compound, symmetry, theory, cell volume per atom [Å³ per atom]
TiFe2P2, Pnma, r²SCAN, 11.9
YPtBr, "P4/nmm, #129", r²SCAN+rVV10, 23.3
manganese(III) arsenate, "P21/c, #14", r²SCAN+U, 9.8
lithium cobalt vanadate, "Imma, #74", r²SCAN+U, 10.1